Simulation summary

At the r2SCAN+rVV10 level, the (100) surface of NaGeTaO5 in C2/c shows a surface energy of 1.2 J/m². According to isotropic Eliashberg theory in r2SCAN, Sc<sub>3</sub>Zr<sub>4</sub>Tc<sub>16</sub>Al in P3m1 (spin-orbit: if heavy) has a superconducting temperature by isotropic Eliashberg theory in r2SCAN, with any correction for spin-orbit coupling of 14.5 K. According to r²SCAN, the (110) surface of MoB4 in Immm has a work function of 5.1 eV. According to r²SCAN, TiNi<sub>8</sub>Ga<sub>3</sub> in Immm has a formation energy of -0.4 eV per atom. According to r²SCAN, IrAlSi6 in R-3 has a volume of 17 Å³ per atom. According to PBEsol, quasi-harmonic to first order, YThB<sub>5</sub> in P2<sub>1</sub>/c has a mean linear thermal expansion at 300 K by PBEsol of 5.6 10⁻⁶/K, a mean linear thermal expansion from 300 to 1000 K by PBEsol of 7.3 10⁻⁶/K, a mean Grüneisen parameter at 300 K by PBEsol of 1.08 and a thermal pressure coefficient at 300 K by PBEsol of 2.33 MPa/K. At the r2SCAN+rVV10 level, the (01-13) face of Rb<sub>2</sub>Na<sub>2</sub>Sn<sub>2</sub>Sb<sub>2</sub>BrCl in P-3m1 shows a surface energy of 0.5 J/m². According to r2SCAN+rVV10, Ba<sub>3</sub>PbSe<sub>4</sub> in Pm-3m has a density of 5.65 g/cm³, an energy above competing phases of 22 meV/atom and a cohesive energy of 4.51 eV/atom. According to HSE06, Ga<sub>2</sub>SbP in I-42d has a calculated least direct gap of 1.71 eV. According to r²SCAN, the (100) face of Ta<sub>2</sub>VO<sub>6</sub> in P4<sub>2</sub>/mnm has a surface energy of 1.4 J/m². According to r²SCAN, Au<sub>3</sub>Ga in Cmce has a volume of 17 Å³ per atom. At the r²SCAN level, K3HoV2O8 in P-3m1 (remark: 4f moments left out) shows a magnetic moment of 0.0 μB per atom.